r2SCAN predicts that ceria (CeO2) in Fm-3m (fluorite, sheared on the (111) plane in the [11-2] direction, all other stresses relaxed to zero) (remark: past the first instability in r2SCAN) has a shortest Ce-O distance (among the unstrained crystal's neighbours, at the highest stress) of 2.23 Å, a longest Ce-O distance (among the unstrained crystal's neighbours, at the highest stress) of 2.73 Å, a shortest O-O distance (among the unstrained crystal's neighbours, at the highest stress) of 2.48 Å and a longest O-O distance (among the unstrained crystal's neighbours, at the highest stress) of 3.00 Å.